Computed values

r²SCAN gives kesterite CZTS (+3.6% biaxial strain in the (001) plane, other dimensions held) a lowest optical-branch frequency at the BZ center (negative for an imaginary mode) of 73.82 cm^-1.
MACE-MPA-0+D3(BJ) (machine-learned potential) predicts that trigonal BaCoAsO6 (P312) has a lowest optical-branch frequency at the BZ center (negative for an imaginary mode) of 91.68 cm^-1.
r²SCAN gives Cd2SeTe (P3m1) a lowest optical-branch frequency at the BZ center (negative for an imaginary mode) of 19.38 cm^-1.
r²SCAN gives trigonal indium gallium aluminum phosphide In2GaAlP4 (P3m1) a lowest optical-branch frequency at the BZ center (negative for an imaginary mode) of 49.12 cm^-1.
MACE-MPA-0 (machine-learned potential) gives tetragonal Tl2SbBi (I-42d) a lowest optical-branch frequency at the BZ center (negative for an imaginary mode) of 18.51 cm^-1.
MACE-MPA-0 (machine-learned potential) gives trigonal MoSi5Sn6 (P3m1) a lowest optical-branch frequency at the BZ center (negative for an imaginary mode) of 22.29 cm^-1.
HSEsol gives SrAlF6 (Fm-3m) a lowest optical-branch frequency at the BZ center (negative for an imaginary mode) of 38.70 cm^-1.
HSE predicts that A15 tungsten (+1% uniaxial strain along [110], other dimensions held) has a lowest optical-branch frequency at the BZ center (negative for an imaginary mode) of 97.00 cm^-1.